Simulation summary

r2SCAN run on tetragonal B2 Cr5 Ge1 in I4/mcm, #140 finished: formation energy from the elements = -0.18 eV/atom
r2SCAN run on orthorhombic LaInO3 in Pnma finished: formation energy from the elements = -2.80 eV/atom
r2SCAN run on tetragonal Ba1 Pd2 Sb2 in P4/nmm, #129 finished: formation energy from the elements = -0.87 eV/atom
HSE06 run on tetragonal Ca3 Ga2 O6 in I4/mmm, #139 finished: formation energy from the elements = -2.50 eV/atom
r2SCAN run on rhombohedral Ce3 Fe2 Ni7 in R-3m, #166 finished: formation energy from the elements = -0.25 eV/atom
r2SCAN run on tetragonal Cu1 La1 Nb2 O7 in I-4m2, #119 finished: formation energy from the elements = -2.76 eV/atom
r2SCAN run on cubic Al16 Co7 Hf6 in Fm-3m, #225 finished: formation energy from the elements = -0.54 eV/atom
r2SCAN run on tetragonal B1 C1 Th1 in P4122, #91 finished: formation energy from the elements = -0.58 eV/atom
r2SCAN run on tetragonal Os2 Sc1 Si2 in I4/mmm, #139 finished: formation energy from the elements = -0.66 eV/atom
r2SCAN run on orthorhombic Fe1 Mn5 in Cmmm, #65 finished: formation energy from the elements = 0.04 eV/atom
vdW-DF3-opt2 run on AuSeO3 in P-1 finished: formation energy from the elements = -0.52 eV/atom
r2SCAN run on cubic Be3 N2 in Ia-3, #206 finished: formation energy from the elements = -1.22 eV/atom; vs measured: formation enthalpy = -134.5 kcal/mol (298 K)
r2SCAN run on Ti3MnB4 in Pm, no spin finished: formation energy from the elements = -0.77 eV/atom
HSE06 run on orthorhombic Cd1 Mn1 Te3 Zn1 in Imm2, #44 finished: formation energy from the elements = -0.64 eV/atom
r2SCAN run on tetragonal Ru5 Si4 W1 in P4/mmm, #123 finished: formation energy from the elements = -0.54 eV/atom
r2SCANh run on ZrRhSb in F-43m finished: formation energy from the elements = -1.26 eV/atom